LDA predicts that the (001) face of orthorhombic SrNiGe<sub>2</sub> [Cmcm, No. 63] (4.2 Å film) has an electronic DOS in a window of about ±0.2 eV centered on the Fermi energy of 0.768 states/eV per atom.

r²SCAN gives the (001) surface of CoPd2 [I4/mmm] (22.2 Å film) an electronic DOS in a window of about ±0.2 eV centered on the Fermi energy of 0.698 states/eV per atom, a spin polarization around the Fermi energy of -56.60 % and a largest local spin magnetic moment μ<sub>spin</sub> of 2.262 μ_B.

PBEsol gives the (110) face of tetragonal Co<sub>2</sub>NiAg [P4mm, No. 99] (7.3 Å film) an electronic DOS in a window of about ±0.2 eV centered on the Fermi energy of 1.004 states/eV per atom, a spin polarization around the Fermi energy of -67.93 % and a largest local spin magnetic moment μ<sub>spin</sub> of 1.819 μ_B.

LDA predicts that the (010) face of monoclinic MnAlB [C2/m, No. 12] (4.4 Å film) has an electronic DOS in a window of about ±0.2 eV centered on the Fermi energy of 0.618 states/eV per atom, a spin polarization around the Fermi energy of -34.28 % and a largest local spin magnetic moment μ<sub>spin</sub> of 2.682 μ_B.

PBEsol gives the (0001) face of rhombohedral Fe<sub>2</sub>O<sub>3</sub> (iron(III) oxide) [R-3c, No. 167] (6.6 Å film) an electronic DOS in a window of about ±0.2 eV centered on the Fermi energy of 0.805 states/eV per atom and a largest local spin magnetic moment μ<sub>spin</sub> of 3.356 μ_B.

HSE06 predicts that a film, in (100) orientation, of BaPt<sub>2</sub>Ga<sub>2</sub> (about 9 Å thick, with Al for the outermost Ga) has an electronic DOS in a window of about ±0.2 eV centered on the Fermi energy of 0.394 states/eV per atom.

PBEsol gives the (110) surface of Ag4CuZn5 [P4/mmm] (4.2 Å film) (remark: doubtful) an electronic DOS in a window of about ±0.2 eV centered on the Fermi energy of 0.302 states/eV per atom.

LDA gives tetragonal NbV<sub>4</sub>W<sub>5</sub> [P4/mmm, No. 123] an electronic DOS in a window of about ±0.2 eV centered on the Fermi energy of 0.771 states/eV per atom.